Simulation summary

According to hybrid DFT (HSE06), L10 VRh (101) (film 8.7 angstroms in thickness) has a density of states within about 0.2 eV of the Fermi energy of 0.771 states/eV per atom.
According to DFT-PBEsol, a sheet of Zr3TaS8 [R-3m] (1 layer) has a density of states within about 0.2 eV of the Fermi energy of 0.399 states/eV per atom.
At the HSE03 level, PdNi2Al3 [P4/mmm] shows a density of states within about 0.2 eV of the Fermi energy of 0.303 states/eV per atom.
At the r2SCAN+SOC level, Ti3Mo2Pt [P4/mmm] shows a density of states within about 0.2 eV of the Fermi energy of 0.937 states/eV per atom.
At the SCAN+rVV10 level, CaIr2Sn2 [P4/nmm] shows a density of states within about 0.2 eV of the Fermi energy of 0.419 states/eV per atom.
According to WC, a (110) slab of lanthanum antimonide LaSb (film thickness ~15 Å) (remark: doubtful) has a density of states within about 0.2 eV of the Fermi energy of 0.470 states/eV per atom.
At the DFT-PBEsol level, the (110) surface of HfZr4Ag [P4/mmm] (6.6 Å film) shows a density of states within about 0.2 eV of the Fermi energy of 1.596 states/eV per atom.
According to DFT (r2SCAN), tetragonal La-Au-Ag compound LaAu$_2$Ag$_2$ (100) [I4/mmm, No. 139] (film 6.0 angstroms in thickness) has a density of states within about 0.2 eV of the Fermi energy of 0.486 states/eV per atom.